{"formula": "Ti6IrCu", "sg": "Pm-3", "xc": "MACE-MPA-0 (machine-learned potential)", "G_VRH [GPa]": 39.20, "E_VRH [GPa]": 108.4, "elastic stiffness constant C11 [GPa]": 201.8, "elastic stiffness constant C12 [GPa]": 130.1, "elastic stiffness constant C44 [GPa]": 41.63}
{"formula": "cinnabar mercury telluride", "sg": "P3121", "xc": "revPBE", "G_VRH [GPa]": 9.29, "E_VRH [GPa]": 24.59, "elastic stiffness constant C11 [GPa]": 35.32, "elastic stiffness constant C12 [GPa]": 16.13, "elastic stiffness constant C13 [GPa]": 16.18, "observed": "HgTe (F-43m): shear modulus 14.6 GPa (290 K, Hill average from single-crystal stiffnesses), Young's modulus 39.4 GPa (290 K, Hill average from single-crystal stiffnesses)"}